gas-phase reaction Si(CH3)3(OC(CH3)(CHC(CH3)(O))) → Si(CH2)(CH3)(OC(CH3)(CHC(CH3)(O))) + CH4 by transition-state theory on ωB97M-V//PBE0-D3(BJ) with Lindemann falloff (remark: this method missed its lab check on main-group rates) → log10 of the rate coefficient in s⁻¹ at 300 °C with N<sub>2</sub> as bath gas at 100 Pa -16.0
ordered In<sub>0.125</sub>Al<sub>0.875</sub>N (Cm, monoclinic), chromium at an interstitial site, atomically ordered alloy by r2SCAN with HSE06 band edges (remark: a lower state may be missing; less sure for a partly filled d or f shell; the host's gap may be too narrow) → transition level ε(+/0) measured from the VBM 4.11 eV, transition level ε(+/0) measured down from the CBM 0.42 eV
gas-phase dissociation MoCp(CO)2(NO)⁺ → MoCp(CO)(NO) + CO⁺ by ωB97M-V//ωB97X-D3(BJ) (remark: not checked against measurements; the double hybrid and the other functionals disagree) → 0 K dissociation energy 8.86 eV
wurtzite AlN(0001) capacitor with short-circuited W(110) electrodes, sharp-interface monodomain model, 10 cation planes, W (bcc, Im-3m) strained to the film's in-plane cell by RPBE on r2SCAN+rVV10 geometries (remark: the same calculation in HSE06 missed its lab check) → electron Schottky barrier height with polarization pointing away from the interface 1.73 eV, n-type SBH (polarization into the interface) 2.59 eV, φ<sub>Bp</sub> at the interface where P points from the electrode into the film 2.62 eV, Schottky barrier for holes Φ<sub>Bp</sub> (P toward the contact) 1.76 eV
a regular Si-Si bond near the interface of SiO2 on Si0.75Ge0.25(001) strained to Si, 1.4 Å into the Si0.75Ge0.25 from interface 1, at a site bonded to 1 O + 3 Si by r²SCAN (remark: one site in one model; shallow levels aren't counted) → lowest-energy charge state over the entire Si<sub>0.75</sub>Ge<sub>0.25</sub> bandgap 0.00 e
m-hafnia, hafnium vacancy, charge +1, spin 1/2, about C1 symmetry, nucleus: O with 3 Hf at 2.04 to 2.10 Å, 2.82 Å from the atom with the most spin by DD-PBE0 on HSE06 geometries (remark: a lower, rearranged state exists; the state is in doubt; the sign means little, as η is near 1) → C<sub>Q</sub>(¹⁷O) 0.94 MHz
the product complex of the gas-phase ligand exchange Si(OCH3)4 + AlH3 → SiH(OCH3)3 + AlH2(CH3O), singlet by PBE0-D3(BJ)//ωB97X-D3(BJ) (remark: not checked against measurements) → enthalpy relative to the separated reactants at 298 K -124.7 kJ mol⁻¹
(112)[1-10] STGB in rutile TiO<sub>2</sub> by r²SCAN (remark: not checked against measurements) → bulk work of separation W<sub>sep</sub> for the same planes as the GB 2.92 J/m^2